Computed values

Compound, Symmetry, Case, Method, Remark, Result
PbMn₂Br₆, #12, "sheet, 1-layer slab", rVV10, "doubtful: the k-points may have missed a band edge, or a crossing of bands", effective mass of electrons 1.70 m_0
ScPS₄, -, "Ti at the Sc position (Ti_Sc) in a sheet, substitution level 1/6", HSE06, -, calculated largest spacing between adjacent energy levels near the Fermi level 2.469 eV; calculated energy separation between the highest filled and lowest empty states 2.469 eV; M_tot per cell 1 μB; highest spin magnetic moment among all atomic sites 0.863 μB
BaTiAs₂O₈, #12, -, HSE06, -, lattice constant a 8.473 Å; lattice parameter b 5.430 Å; unit-cell parameter c 7.847 Å
MoOCl₃, #14, -, r²SCAN+rVV10, -, highest spin magnetic moment among all atomic sites 0.452 μB
Mg4ScSe5, I4/mmm, "(100) surface, 5.8 Å film", HSE06, -, calculated bandgap energy 0.00 eV
W₂Co₃Ni₃, #155, -, HSE06, doubtful: it includes the strain energy of another functional's geometry, ΔEf 0.37 eV per atom
(001)-oriented TiW₂ surface, #139, film 4.7 angstroms in thickness, EAM (force field), -, surface energy σ 3.36 J m-2
TiPdSi, P-62m, "Zr substituting for Ti, 1 in 9", r²SCAN+rVV10, -, electronic DOS in a window of about ±0.4 eV centered on the Fermi energy 0.557 states/eV per atom
SrCo₄Ge₆, -, "(001) film, ~8 Å thick, indexed on the ordered crystal's axes", OFR2, -, electron affinity 4.26 eV
(010)-oriented Ga₅Ge surface, #65, film 6.0 angstroms in thickness, r2SCAN, -, calculated bandgap energy 0.00 eV
Co₂HfSi₂, #139, "Rh at the Si position (Rh_Si), substitution level 1/10", SCAN, doubtful: it includes the strain energy of another functional's geometry, ΔE_sub 1.93 eV
Y₁₂Pb₂As₇Sb₇, #2, closely spaced impurity pair, r²SCAN+SOC, doubtful: it includes the strain energy of another functional's geometry, binding energy Eb of the defect pair (negative for attraction) -0.044 eV
YScN₂, #65, "O at the N position (O_N) (site 4 of 4), substitution level 1/24", HSE06, doubtful: it includes the strain energy of another functional's geometry, ΔE_sub -3.15 eV
(001)-oriented PdHg surface, #198, film 7.8 angstroms in thickness, r2SCAN, -, average nearest-neighbor distance 2.684 Å; slab thickness d between the centres of the outermost atoms 5.966 Å; min. internuclear distance 2.641 Å
VPd₆Cu₂, #12, -, PBEsol, -, electronic DOS in a window of about ±0.4 eV centered on the Fermi energy 0.916 states/eV per atom
(110)-oriented Ta₂Nb₅ surface, #139, film 4.6 angstroms in thickness, N12, -, electronic DOS in a window of about ±0.2 eV centered on the Fermi energy 1.510 states/eV per atom
MgCd₃Hg₂S₆, #8, "Ga at the Hg position (Ga_Hg) (site 1 of 2), substitution level 1/6", r2SCAN, -, ΔE_sub -0.53 eV
Y₂OBr₂, #12, "sheet, 2-layer slab", LDA, -, electronic DOS in a window of about ±0.2 eV centered on the Fermi energy 0.668 states/eV per atom
(100)-oriented Y₂MnAsO₈ surface, #119, film 3.5 angstroms in thickness, optPBE-vdW, doubtful: it includes the strain energy of another functional's geometry, surface energy σ 0.78 J m-2
Au₂Cu₃In, #189, -, PET-OMat-S (machine-learned potential), -, minimum optical phonon frequency ω_min at the Γ point (imaginary modes negative) 66.92 1/cm
MgSb₂F₈, #12, "sheet, 2-layer slab", PET-MAD-S 1.6+D3(BJ) (machine-learned potential), -, cleavage energy Ecl 0.47 J m-2
Sn7GeSi6, R3m, -, HSE06, -, electronic DOS in a window of about ±0.4 eV centered on the Fermi energy 0.084 states/eV per atom
Ta2Mo5, R-3m, "(0001) surface, 19.3 Å film", HSE06, -, calculated bandgap energy 0.00 eV
Pd9Sn2Bi, P4/mmm, "Al substituting for Sn, 1 in 4", SevenNet-l3i5 (machine-learned potential), -, ΔE_sub -0.46 eV
ZrAuGa, -, "(11-20) film, about 9 Å thick, with Ag for the outermost Au", HSE06, -, electronic DOS in a window of about ±0.2 eV centered on the Fermi energy 0.620 states/eV per atom
(100)-oriented MgZnO₂ surface, #129, film 6.0 angstroms in thickness, LDA, doubtful: it includes the strain energy of another functional's geometry, surface energy σ 2.12 J m-2
B3 BeSe, -, "Bi at the Se position (Bi_Se), substitution level 1/27", r2SCAN, -, M_tot per cell 1 μB; highest spin magnetic moment among all atomic sites 0.179 μB
BaAg₂SnS₂Se₂, #5, "P at the Se position (P_Se), substitution level 1/8", PBEsol, -, ΔE_sub 1.31 eV
(100)-oriented VFePt₂ surface, #59, film 4.3 angstroms in thickness, PBEsol, doubtful, calculated bandgap energy 0.00 eV
(112̄0)-oriented Ba₂Pd₆AlSb surface, #166, film 13.7 angstroms in thickness, r2SCAN, -, average nearest-neighbor distance 2.644 Å; min. internuclear distance 2.472 Å
CaTl3, Pm-3m, "(111) surface, 11.0 Å film", r²SCAN+SOC, doubtful: it includes the strain energy of another functional's geometry, surface energy σ 0.45 J m-2
Ti4InC2P, P-6m2, "Sc substituting for Ti (site 2 of 2), 1 in 16", LDA, -, electronic DOS in a window of about ±0.4 eV centered on the Fermi energy 0.524 states/eV per atom